DFT-r2SCAN predicts that ZnRu$_2$Hf (P4/mmm) has a mean Bader basin volume V$_{Bader}$ of Hf of 12.0 Å^3, a mean Bader basin volume V$_{Bader}$ of Ru of 18.1 Å^3 and a mean Bader basin volume V$_{Bader}$ of Zn of 12.0 Å^3.

DFT-r2SCAN gives Cd$_3$AgPS$_6$ (Cc) a mean Bader basin volume V$_{Bader}$ of Ag of 21.5 Å^3, a mean Bader basin volume V$_{Bader}$ of Cd of 19.5 Å^3, a mean Bader basin volume V$_{Bader}$ of P of 10.1 Å^3 and a mean Bader basin volume V$_{Bader}$ of S of 27.7 Å^3.

DFT-r2SCAN gives V2AuGa (P4/mmm) a mean Bader basin volume V$_{Bader}$ of V of 11.6 Å^3, a mean Bader basin volume V$_{Bader}$ of Au of 21.8 Å^3 and a mean Bader basin volume V$_{Bader}$ of Ga of 15.0 Å^3.

DFT-r2SCAN predicts that AlNi$_8$Y$_3$ (R3m) has a mean Bader basin volume V$_{Bader}$ of Y of 14.0 Å^3, a mean Bader basin volume V$_{Bader}$ of Ni of 14.6 Å^3 and a mean Bader basin volume V$_{Bader}$ of Al of 13.0 Å^3.

DFT-r2SCAN gives Al$_2$GaTi$_3$ (Cmmm) a mean Bader basin volume V$_{Bader}$ of Ti of 12.6 Å^3, a mean Bader basin volume V$_{Bader}$ of Ga of 20.4 Å^3 and a mean Bader basin volume V$_{Bader}$ of Al of 18.4 Å^3.

r2SCAN+rVV10 predicts that Hg2ZnCl6 (C2/c) has a mean Bader basin volume V$_{Bader}$ of Hg of 21.4 Å^3, a mean Bader basin volume V$_{Bader}$ of Zn of 12.4 Å^3 and a mean Bader basin volume V$_{Bader}$ of Cl of 30.0 Å^3.

DFT-r2SCAN gives AlGa$_2$Ca (Pnma) a mean Bader basin volume V$_{Bader}$ of Ca of 14.9 Å^3, a mean Bader basin volume V$_{Bader}$ of Ga of 28.0 Å^3 and a mean Bader basin volume V$_{Bader}$ of Al of 13.5 Å^3.

DFT-r2SCAN gives SnAuV$_6$ (Amm2) a mean Bader basin volume V$_{Bader}$ of V of 12.5 Å^3, a mean Bader basin volume V$_{Bader}$ of Au of 23.5 Å^3 and a mean Bader basin volume V$_{Bader}$ of Sn of 23.1 Å^3.